First-principles data

compound	space group	method	result
Y8PtIn3	P6_3mc	r2SCAN meta-GGA	mean Bader charge (Y) 1.36 e; mean Bader charge (Pt) -3.46 e; mean Bader charge (In) -2.48 e
CaLaNiPd	Amm2	r2SCAN meta-GGA	mean Bader charge (Ca) 1.31 e; mean Bader charge (La) 1.25 e; mean Bader charge (Ni) -1.13 e; mean Bader charge (Pd) -1.43 e
BaAgP	P-6m2	r²SCAN+rVV10	mean Bader charge (Ba) 1.33 e; mean Bader charge (Ag) -0.17 e; mean Bader charge (P) -1.16 e
Cu5AgAu4	P4/mmm	r2SCAN meta-GGA	mean Bader charge (Cu) 0.31 e; mean Bader charge (Ag) -0.11 e; mean Bader charge (Au) -0.36 e
AgNiF6	P2_1/c	r²SCAN+U	mean Bader charge (Ag) 1.65 e; mean Bader charge (Ni) 1.77 e; mean Bader charge (F) -0.57 e
LiScSi2O6 clinopyroxene	P2_1/c	r2SCAN meta-GGA	mean Bader charge (Li) 0.91 e; mean Bader charge (Sc) 2.15 e; mean Bader charge (Si) 3.34 e; mean Bader charge (O) -1.62 e
YNb2Pd9	I4/mmm	r2SCAN meta-GGA	mean Bader charge (Y) 1.72 e; mean Bader charge (Nb) 1.51 e; mean Bader charge (Pd) -0.53 e
VCrNi6	Amm2	r2SCAN meta-GGA	mean Bader charge (V) 1.06 e; mean Bader charge (Cr) 0.68 e; mean Bader charge (Ni) -0.29 e
ZrTaNb4	C2/m	r2SCAN meta-GGA	mean Bader charge (Zr) 0.81 e; mean Bader charge (Ta) -0.23 e; mean Bader charge (Nb) -0.15 e
Bi4Te2O9Br2	P4mm	r²SCAN+rVV10	mean Bader charge (Bi) 1.96 e; mean Bader charge (Te) 2.36 e; mean Bader charge (Br) -0.69 e; mean Bader charge (O) -1.24 e
CHCl3	Pnma	r²SCAN+rVV10	mean Bader charge (C) 0.37 e; mean Bader charge (H) 0.17 e; mean Bader charge (Cl) -0.18 e
BaPdAl3	Cmcm	r2SCAN meta-GGA	mean Bader charge (Ba) 1.16 e; mean Bader charge (Pd) -2.11 e; mean Bader charge (Al) 0.31 e